DFT results

Crystal	System	Functional	Remark	Result
the reaction CH3CC* → CH2CC* + H* on Si-terminated hexagonal MoSi2(10-11)	-	optB88-vdW//rev-vdW-DF2	not checked against measurements	energy of reaction with all species adsorbed separately 0.64 eV
amorphous InGaZnO4	Ga atom (neighbours O at 1.81, 1.83 and 1.86 Å; H at 1.63 Å; nearest metal Zn at 2.69 Å; 1.63 Å from the defect) at an O vacancy holding one H (charge +1; as H on metal; the missing O was bonded to 1 In, 1 Ga and 1 Zn; nearest metals Zn at 2.0 Å, Ga at 2.0 Å, In at 2.5 Å, Ga at 2.7 Å and Ga at 3.1 Å)	r²SCAN ΔSCF	not checked against measurements; a learned potential made the glass; without the cell's charged background, about 0.2 eV higher per unit of positive charge	XPS chemical shift ΔE_b of the Ga 2p level relative to its mean in the defect-free film 0.10 eV
non-crystalline SiO2 with free OH at an areal density of 1.4 nm⁻²	etch step (*O)3SiF + HF(g) + HF(g) → (*O)2SiF2 + *OH + HF(g) (HF breaking the Si-O back bond, with a second HF as the proton's relay), cleavage of the 1.66 Å bond of the Si initially coordinated by F at 1.58 Å and O at 1.62, 1.64 and 1.66 Å, cell area 1.45 nm²	RPBE//r²SCAN+rVV10	r2SCAN+rVV10 missed its lab check on barriers; one patch of a glass that a learned potential made; one site of one small amorphous model; the surface is metastable, as it has a lower form	energy of the transition state with respect to the infinitely separated reactants 0.64 eV; backward barrier from the surface-bound products 2.01 eV
bare Ru(0001) slab	intact adsorbed N2, adsorbed at an areal density of 0.99/nm²	r²SCAN on r²SCAN+rVV10 geometries	-	work function with the adsorbate present 5.09 eV